DFT results

1. monoclinic HfO2 (P21/c), vacancy of O next to a vacancy of O, in its lowest form at each charge: HSE (remark: the pair may not be bound; the supercell may bias an open shell's anisotropy; not checked against measurements) ε(+2/+1) − E_VBM at ΔV/V = -1.5% (hydrostatic) 3.593 eV, ε(+2/+1) − E_VBM at ΔV/V = +1.5% (hydrostatic) 3.685 eV, Fermi level above EV at which the stable charge state changes between +2 and +1, with -2% biaxial strain in the (001) plane 3.647 eV, Fermi level above EV at which the stable charge state changes between +2 and +1, with +2% biaxial strain in the (001) plane 3.682 eV, thermodynamic transition level ε(+2/+1) relative to the valence band maximum, uniaxial stress along [100] giving -1% strain 3.638 eV, thermodynamic transition level ε(+2/+1) relative to the valence band maximum, uniaxial stress along [100] giving +1% strain 3.626 eV